Calculated properties

We ran PBEsol ΔSCF on r2SCAN+rVV10 geometries on a surface Mo atom (bonded to 10 Mo, and to I of the adsorbate; level with the adsorbate-free surface's top heavy atom; one of 9 alike) beside reacted SiI4 (split into Si (on Mo) and 4 × I (on Mo)) on bare Mo(110) surface (coverage 0.89 per nm²) (remark: its lab check passed, but had no case like this; other products may be lower) and found that its binding energy of the Mo 3d5/2 photoemission line (zero at the Fermi level, calibrated using one measured line) is 227.71 eV and its Mo 3d5/2 chemical shift referenced to the substrate's own Mo 3d5/2 line is -0.18 eV.